Experiment gives GaAs (F-43m) a shear modulus of 48.8 GPa (zincblende, isotropic polycrystal average), a Young's modulus of 119 GPa (single crystal), a C11 of 119 GPa (cubic, 298 K), a C12 of 53.8 GPa (zincblende, 300 K, recommended value) and a C44 of 60.4 GPa. AM05 predicts that zinc-blende GaAs (F-43m) has a G_VRH of 43.83 GPa, an isotropic Young's modulus in the Voigt–Reuss–Hill (VRH) scheme of 108.1 GPa, a second-order elastic constant C11 of 108.7 GPa, a second-order elastic constant C12 of 47.07 GPa and a second-order elastic constant C44 of 55.47 GPa. In the lab, unstrained FeCo (Pm-3m) shows an ordered moment of 2.9 μB (for Fe, ordered alloy, neutron diffraction and magnetometer). PBE predicts that intermetallic FeCo (#221) (cell parameters taken from TiCo) has a G_VRH of 60.93 GPa, an isotropic Young's modulus in the Voigt–Reuss–Hill (VRH) scheme of 149.4 GPa, a second-order elastic constant C11 of 145.9 GPa, a second-order elastic constant C12 of 63.35 GPa, a second-order elastic constant C44 of 79.09 GPa and a highest spin magnetic moment among all atomic sites of 2.948 Bohr magnetons. MACE-MPA-0 (machine-learned potential) predicts that the potassium zinc lanthanum hydride KZnLaH6 (#156) has a G_VRH of 34.41 GPa, an isotropic Young's modulus in the Voigt–Reuss–Hill (VRH) scheme of 82.98 GPa, a second-order elastic constant C11 of 98.04 GPa, a second-order elastic constant C12 of 27.25 GPa, a second-order elastic constant C13 of 24.34 GPa and a second-order elastic constant C33 of 77.81 GPa. LDA gives BSb (#187) a G_VRH of 31.26 GPa, an isotropic Young's modulus in the Voigt–Reuss–Hill (VRH) scheme of 77.87 GPa, a second-order elastic constant C11 of 268.4 GPa, a second-order elastic constant C12 of 90.08 GPa, a second-order elastic constant C13 of 1.93 GPa and a second-order elastic constant C33 of 20.95 GPa. PET-OMAD-S (machine-learned potential) predicts that cubic SrSnO3 (Pm-3m) has a G_VRH of 91.74 GPa, an isotropic Young's modulus in the Voigt–Reuss–Hill (VRH) scheme of 229.3 GPa, a second-order elastic constant C11 of 302.2 GPa, a second-order elastic constant C12 of 78.01 GPa, a second-order elastic constant C44 of 80.22 GPa and a Poisson's ratio (Voigt–Reuss–Hill average) of 0.250. MACE-MPA-0 (machine-learned potential) predicts that ZnSnO3 (C2/m) has a G_VRH of 46.15 GPa and an isotropic Young's modulus in the Voigt–Reuss–Hill (VRH) scheme of 122.8 GPa. GFN1-xTB (tight binding) gives Ga3InN4 (P-43m) a G_VRH of 45.22 GPa, an isotropic Young's modulus in the Voigt–Reuss–Hill (VRH) scheme of 116.8 GPa, a second-order elastic constant C11 of 134.7 GPa, a second-order elastic constant C12 of 72.41 GPa, a second-order elastic constant C44 of 58.09 GPa and a Poisson's ratio (Voigt–Reuss–Hill average) of 0.291. MACE-MPA-0 (machine-learned potential) gives the sodium lithium iron oxide NaLiFe2O4 (#10) a G_VRH of 65.84 GPa, an isotropic Young's modulus in the Voigt–Reuss–Hill (VRH) scheme of 168.0 GPa, a Poisson's ratio (Voigt–Reuss–Hill average) of 0.276, a polycrystalline longitudinal elastic wave velocity vl of 7.257 km s⁻¹, a transverse acoustic velocity vT in polycrystalline form of 4.036 km s⁻¹ and a Debye temperature from elastic constants of 610.0 K. PET-OMat-S (machine-learned potential) gives intermetallic Co2MoAl (#225) a G_VRH of 43.91 GPa, an isotropic Young's modulus in the Voigt–Reuss–Hill (VRH) scheme of 121.8 GPa, a second-order elastic constant C11 of 189.8 GPa, a second-order elastic constant C12 of 173.0 GPa, a second-order elastic constant C44 of 109.3 GPa and a Poisson's ratio (Voigt–Reuss–Hill average) of 0.386. PET-OMat-S (machine-learned potential) predicts that SiSn (#166) has a G_VRH of 20.54 GPa, an isotropic Young's modulus in the Voigt–Reuss–Hill (VRH) scheme of 53.88 GPa, a second-order elastic constant C11 of 68.92 GPa, a second-order elastic constant C12 of 32.84 GPa, a second-order elastic constant C13 of 33.39 GPa and a second-order elastic constant C33 of 97.61 GPa. In experiments on Al2O3 (R-3c), the Young's modulus is 370 GPa (ceramic, 99.5% dense) and the Poisson's ratio is 0.22 (ceramic, sintered). In experiments on Al2O3 (corundum, R-3c), the longitudinal speed of sound is 10.84 km/s (isotropic polycrystalline average). In experiments on Al2O3 (phase not stated), the shear modulus is 148 GPa (ceramic). In experiments on Al2O3 (α-Al2O3, R-3c), the transverse speed of sound is 6.402 km/s (298 K, adiabatic, Hill average of single-crystal constants, resonance). CHGNet 0.3.0 (machine-learned potential) predicts that the aluminum oxide Al2O3 (#160) has a G_VRH of 90.42 GPa, an isotropic Young's modulus in the Voigt–Reuss–Hill (VRH) scheme of 237.0 GPa, a total-energy difference E − E_C2/m of 59.60 meV/atom, a Poisson's ratio (Voigt–Reuss–Hill average) of 0.311, a polycrystalline longitudinal elastic wave velocity vl of 9.504 km s⁻¹ and a transverse acoustic velocity vT in polycrystalline form of 4.980 km s⁻¹. PET-OMat-S (machine-learned potential) predicts that MoCoCuAl6 (I4mm) has a G_VRH of 32.86 GPa, an isotropic Young's modulus in the Voigt–Reuss–Hill (VRH) scheme of 88.90 GPa, a second-order elastic constant C11 of 124.2 GPa, a second-order elastic constant C12 of 97.06 GPa, a second-order elastic constant C13 of 80.65 GPa and a second-order elastic constant C33 of 140.8 GPa. MACE-MPA-0+D3(BJ) (machine-learned potential) predicts that Zn2SnSiO6 (R3) has a G_VRH of 37.63 GPa, an isotropic Young's modulus in the Voigt–Reuss–Hill (VRH) scheme of 104.4 GPa, a second-order elastic constant C11 of 314.7 GPa, a second-order elastic constant C12 of 143.0 GPa, a second-order elastic constant C13 of 77.48 GPa and a second-order elastic constant C33 of 216.8 GPa. MACE-MPA-0 (machine-learned potential) gives Ag2TaNbO6 (R3) a G_VRH of 39.02 GPa, an isotropic Young's modulus in the Voigt–Reuss–Hill (VRH) scheme of 105.9 GPa, a second-order elastic constant C11 of 201.8 GPa, a second-order elastic constant C12 of 103.2 GPa, a second-order elastic constant C13 of 82.58 GPa and a second-order elastic constant C33 of 176.8 GPa. LDA predicts that the lead tin telluride PbSnTe2 (#166) has a G_VRH of 31.82 GPa, an isotropic Young's modulus in the Voigt–Reuss–Hill (VRH) scheme of 78.73 GPa, a second-order elastic constant C11 of 90.75 GPa, a second-order elastic constant C12 of 20.47 GPa and a second-order elastic constant C13 of 38.31 GPa. SevenNet-0 (machine-learned potential) gives Sr2NF (R-3m) a G_VRH of 26.33 GPa, an isotropic Young's modulus in the Voigt–Reuss–Hill (VRH) scheme of 68.26 GPa, a second-order elastic constant C11 of 100.9 GPa, a second-order elastic constant C12 of 40.12 GPa, a second-order elastic constant C13 of 32.65 GPa and a second-order elastic constant C33 of 90.68 GPa. SevenNet-l3i5 (machine-learned potential) gives Al2PBi (#166) a G_VRH of 24.69 GPa, an isotropic Young's modulus in the Voigt–Reuss–Hill (VRH) scheme of 65.94 GPa, a second-order elastic constant C11 of 100.6 GPa, a second-order elastic constant C12 of 46.47 GPa, a second-order elastic constant C13 of 50.32 GPa and a second-order elastic constant C33 of 106.8 GPa. PET-OMat-S (machine-learned potential) predicts that intermetallic MgTiHg6 (#187) has a G_VRH of 13.62 GPa, an isotropic Young's modulus in the Voigt–Reuss–Hill (VRH) scheme of 37.58 GPa, a second-order elastic constant C11 of 68.03 GPa, a second-order elastic constant C12 of 44.45 GPa, a second-order elastic constant C13 of 40.41 GPa and a second-order elastic constant C33 of 81.72 GPa. MACE-MPA-0 (machine-learned potential) predicts that intermetallic Ta2WAl9 (#69) has a G_VRH of 104.1 GPa, an isotropic Young's modulus in the Voigt–Reuss–Hill (VRH) scheme of 257.1 GPa, a Poisson's ratio (Voigt–Reuss–Hill average) of 0.235, a polycrystalline longitudinal elastic wave velocity vl of 6.416 km s⁻¹, a transverse acoustic velocity vT in polycrystalline form of 3.778 km s⁻¹ and a Debye temperature from elastic constants of 505.9 K. PBE+D3(BJ) gives AlBNP (#187) a G_VRH of 51.01 GPa, an isotropic Young's modulus in the Voigt–Reuss–Hill (VRH) scheme of 128.1 GPa, a second-order elastic constant C11 of 440.6 GPa, a second-order elastic constant C12 of 161.0 GPa and a second-order elastic constant C13 of 5.23 GPa. PBEsol gives InBNP (#156) (remark: doubtful) a G_VRH of 75.10 GPa, an isotropic Young's modulus in the Voigt–Reuss–Hill (VRH) scheme of 190.3 GPa, a second-order elastic constant C11 of 247.2 GPa, a second-order elastic constant C12 of 74.54 GPa, a second-order elastic constant C13 of 55.58 GPa and a second-order elastic constant C33 of 372.8 GPa. MACE-MPA-0 (machine-learned potential) gives the strontium niobium titanium oxide Sr2NbTiO6 (#123) a G_VRH of 89.23 GPa, an isotropic Young's modulus in the Voigt–Reuss–Hill (VRH) scheme of 227.5 GPa, a second-order elastic constant C11 of 283.6 GPa, a second-order elastic constant C12 of 124.1 GPa, a second-order elastic constant C13 of 94.31 GPa and a second-order elastic constant C33 of 322.2 GPa. As measured, HgS (F-43m) has a C11 of 81.3 GPa (β, 300 K), a C12 of 62.2 GPa (cubic) and a C44 of 26.4 GPa (cubic). PBEsol+D3(BJ) predicts that zinc blende HgS has a G_VRH of 12.85 GPa, an isotropic Young's modulus in the Voigt–Reuss–Hill (VRH) scheme of 36.20 GPa, a second-order elastic constant C11 of 74.54 GPa, a second-order elastic constant C12 of 61.86 GPa, a second-order elastic constant C44 of 20.54 GPa and a Poisson's ratio (Voigt–Reuss–Hill average) of 0.409. PBE predicts that La2YAl3O9 (P4/mmm) has a G_VRH of 129.5 GPa, an isotropic Young's modulus in the Voigt–Reuss–Hill (VRH) scheme of 317.8 GPa, a second-order elastic constant C11 of 335.1 GPa, a second-order elastic constant C12 of 127.2 GPa and a second-order elastic constant C13 of 121.8 GPa. MACE-MPA-0 (machine-learned potential) gives the tantalum titanium silicide TaTiSi2 (#65) a G_VRH of 64.44 GPa and an isotropic Young's modulus in the Voigt–Reuss–Hill (VRH) scheme of 171.1 GPa. MACE-MPA-0 (machine-learned potential) predicts that the iron cobalt nickel boride Fe3CoNi2B6 (#38) has a G_VRH of 135.6 GPa and an isotropic Young's modulus in the Voigt–Reuss–Hill (VRH) scheme of 343.1 GPa. PET-OMAD-S (machine-learned potential) gives the silver antimonide Ag2Sb (#166) a G_VRH of 21.37 GPa, an isotropic Young's modulus in the Voigt–Reuss–Hill (VRH) scheme of 59.05 GPa, a second-order elastic constant C11 of 102.0 GPa, a second-order elastic constant C12 of 70.48 GPa, a second-order elastic constant C13 of 70.31 GPa and a second-order elastic constant C33 of 127.7 GPa. PET-OMat-S+D3(BJ) (machine-learned potential) predicts that In2TeSe (#160) has a G_VRH of 14.19 GPa, an isotropic Young's modulus in the Voigt–Reuss–Hill (VRH) scheme of 35.79 GPa, a second-order elastic constant C11 of 55.76 GPa, a second-order elastic constant C12 of 20.03 GPa, a second-order elastic constant C13 of 11.59 GPa and a second-order elastic constant C33 of 35.01 GPa. rSCAN gives rock salt BaS a G_VRH of 26.45 GPa, an isotropic Young's modulus in the Voigt–Reuss–Hill (VRH) scheme of 66.22 GPa, a second-order elastic constant C11 of 99.75 GPa, a second-order elastic constant C12 of 16.82 GPa and a second-order elastic constant C44 of 19.42 GPa. PET-OMAD-S (machine-learned potential) predicts that intermetallic Mo2PtAg (#25) has a G_VRH of 99.68 GPa, an isotropic Young's modulus in the Voigt–Reuss–Hill (VRH) scheme of 263.0 GPa, a Poisson's ratio (Voigt–Reuss–Hill average) of 0.319, a polycrystalline longitudinal elastic wave velocity vl of 5.275 km s⁻¹, a transverse acoustic velocity vT in polycrystalline form of 2.719 km s⁻¹ and a Debye temperature from elastic constants of 365.6 K. MACE-MPA-0 (machine-learned potential) predicts that intermetallic AgBi3 (#221) has a G_VRH of 6.59 GPa, an isotropic Young's modulus in the Voigt–Reuss–Hill (VRH) scheme of 18.88 GPa, a second-order elastic constant C11 of 51.28 GPa, a second-order elastic constant C12 of 44.07 GPa, a second-order elastic constant C44 of 9.86 GPa and a Poisson's ratio (Voigt–Reuss–Hill average) of 0.432. PBE+D4 gives β-MgCl2 (P-3m1) a G_VRH of 11.80 GPa, an isotropic Young's modulus in the Voigt–Reuss–Hill (VRH) scheme of 29.72 GPa, a second-order elastic constant C11 of 72.06 GPa, a second-order elastic constant C12 of 18.59 GPa and a second-order elastic constant C13 of 6.07 GPa.